## Ti<sub>2</sub>AlC (space group P6<sub>3</sub>/mmc), Nb diffusing by the vacancy mechanism, on Al's site, paired with a vacancy of Al
PBEsol on r2SCAN geometries results
remark: the same calculation in r2SCAN missed its lab check; an upper bound; diffusion in real samples may be far faster
E<sub>a</sub> for diffusion, equilibrium c<sub>v</sub>, vs. bulk Al: 3.58 eV